Simulation summary

r2SCAN+D3(BJ) gives niobium disulfide (space group R$\bar{3}$m, No. 166) ((0001) in-plane biaxial strain of -1.5%, no out-of-plane cell relaxation) a nearest-neighbor distance averaged over all atoms of 2.463 angstrom, a minimum first-shell coordination distance d$_{min}$ of Nb of 2.463 angstrom and a longest Nb–neighbour distance in the first coordination sphere of 2.463 angstrom.
SevenNet-0 (machine-learned potential) gives In$_2$MgS$_2$SeTe (space group P1, No. 1) (remark: without LO-TO splitting) an ω$_{max}$(Γ) of 287 cm-1.
HSE06+BSE gives magnesium zinc selenide (MgZn$_2$Se$_3$) (space group Pmn2$_1$, No. 31) (lattice parameters set to MgZn$_2$S$_3$ values) a refractive index at λ = 589 nm from the Bethe–Salpeter equation of 2.619.
TM predicts that Ga$_2$SSi (space group I$\bar{4}$2d, No. 122) has a cell volume per atom of 21.3 A^3/atom.
HSE06+D3(BJ) predicts that scandium oxyiodide (space group C2/m, No. 12) has a cell volume per atom of 21.3 A^3/atom.
SOGGA predicts that Mo3Ni (space group Pm-3n) has a VRH Poisson's ratio of 0.309, a polycrystalline longitudinal sound velocity of 6.532 km/s, a polycrystalline shear wave velocity of 3.434 km/s and a Debye characteristic temperature from elastic data of 474.4 K.
r²SCAN gives YHf2N3 (space group P-3m1) (+2% uniaxial strain along [0001], other dimensions held) a DOS within ~0.2 eV of E$_F$ of 0.250 states/eV per atom, an E$_{strain}$ of 6.679 meV per atom and a uniaxial normal stress (compression negative) of 8.458 GPa.
r2SCANh gives BiCdLi$_2$MgSb (space group Pmm2, No. 25) (+3.6% [001]/[100] shear strain) a calculated min. direct gap of 1.157 eV.